According to HSE06-D3(BJ)//r²SCAN+rVV10, the reaction Zr* + 4 F* + Si(CH3)3(OCH3)(g) → Zr vacancy + ZrF3(OCH3)(g) + SiF(CH3)3(g) at a top Zr atom (originally bonded to 6 F) on ZrF4 in amorphous form (1.39 nm² cell) (remark: r2SCAN+rVV10 missed its lab check on which materials etch; one site of one small amorphous model) has an overall reaction energy per atom removed of 2.55 eV.